First-principles data

Crystal, Symmetry, System, Functional, Remark, Result
Sr2Hf3Zn7, "P-3m1, No. 164", -, r2SCAN+rVV10, -, heat of formation -0.25 eV atom⁻¹
BaSr2Al2N4, "Pnna, No. 52", -, r²SCAN, -, net magnetization 0.00 μB per atom
Ni4As3P2, P-6m2, "(10-12) surface, no spin", r²SCAN, -, specific surface energy 0.92 J/m^2
CsZr9Se12, P-62m, -, r²SCAN, -, heat of formation -1.52 eV atom⁻¹
MnIrTe4, "P-3m1, No. 164", -, GGA-PBEsol, -, atomic volume 24.1 A^3/atom
Co3CdN, "Pm-3m, No. 221", -, r²SCAN, -, largest local moment 1.26 μ_B; saturation magnetisation μ_0M_s 0.79 T; absolute value of the spin polarization at EF 49 %; min(E_non-FM) − EFM 47 meV per magnetic atom
Sc31As10S30, P-1, -, r2SCAN+rVV10, -, net magnetization 0.00 μB per atom
Zn2ZrTiN4, "Pc, No. 7", -, "the study of doping limits (r2SCAN, against HSE06's band edges)", -, "depth of the n-type pinning level below the bottom of the conduction band 1.07 eV; p-type doping limit relative to the valence band maximum 1.54 eV; lower of the two doping limits, each measured into the gap from its band edge 1.07 eV"
EuPd3O4, Pm-3n, -, r²SCAN, the magnetic order is undecided, net magnetization 0.81 μB per atom
Tl5Te3 (101) surface, "I4/mcm, No. 140", -, r2SCAN+rVV10, -, work function φ 4.33 eV
HfMn2, "P6_3/mmc, No. 194", -, r²SCAN, -, largest local moment 3.19 μ_B; saturation magnetisation μ_0M_s 0.00 T; absolute value of the spin polarization at EF 0.00 %; min(E_non-FM) − EFM -199 meV per magnetic atom
Ca2AcPI4, "P3m1, No. 156", -, HSE, -, calculated smallest direct gap 2.92 eV; calculated band gap with SOC 2.71 eV